Compound & System & Functional & Remark & Result \\
\hline
wurtzite AlN with Zn on 16.7% of the cation sites and Hf on 16.7% of the cation sites & (0001) film at -3% biaxial strain, one quasi-random Al32Zn8Hf8N48 cell, lowest unconstrained path found for polarization reversal in 48 formula units & HSE06 on r²SCAN+rVV10 geometries & not checked against measurements & polarization reversal barrier 61.5 meV per formula unit \\
polar o-ZrO$_2$ co-doped on the cation sublattice with Zn (3.12%) and W (3.12%) & stress-free, single Zr$_{30}$ZnWO$_{64}$ special quasirandom structure, collective polarization reversal through the Pbcm intermediate with oxygen crossing the cation planes & GGA-PBEsol & not checked against measurements & polarization reversal barrier 131.4 meV per formula unit; E$_{reversed}$ − E$_{initial}$ (dopants fixed in place) -0.7 meV per formula unit; c-axis spontaneous polarization, half the polarization change on switching 67.8 μC/cm2 \\
Pca2₁ HfO$_2$ with 6.25% Y on cation sites, compensated by vacancies on 1.56% of O sites & (111)-oriented film at +2% biaxial strain, single Hf$_{30}$Y$_2$O$_{63}$ special quasirandom structure, lowest unconstrained polarization-switching path found for 32 formula units & r²SCAN+rVV10 & not checked against measurements; the saddle is unconfirmed & polarization reversal barrier 27.6 meV per formula unit \\
Lu-substituted wurtzite GaN (33.3% cation-site substitution) & biaxially strained (+3%) (0001) film, single Ga$_{32}$Lu$_{16}$N$_{48}$ SQS, coherent polarization reversal through the layered hexagonal phase & r²SCAN & not checked against measurements & polarization reversal barrier 218.2 meV per formula unit; E$_{reversed}$ − E$_{initial}$ (dopants fixed in place) 1.2 meV per formula unit; c-axis spontaneous polarization, half the polarization change on switching 95.6 μC/cm2 \\